When aqueous peracetic acid oxidation of Si–H in SiH2(SiH3)-H with HF present, a cluster model of Si (+3 explicit H2O, [preassociated etchant] = 1 M, one-step oxidation) is calculated with ωB97M-V/SMD//B3LYP-D4 (remark: this method missed its lab check), the Gibbs free energy of the reactant complex relative to the separated reactants at 25 °C is 28.8 kJ mol⁻¹, the transition-state Gibbs free energy relative to separated reactants, Si-O and H-O formation, Si-H and O-O cleavage and H transfer at 25 °C is 139.4 kJ mol⁻¹ and the G(product complex) − G(separated reactants) at 25 °C is -391.3 kJ mol⁻¹.